First-principles data

At the r²SCAN+rVV10 level, GaNbO4 in I-4 shows a frequency of the highest phonon mode of 1011 1/cm.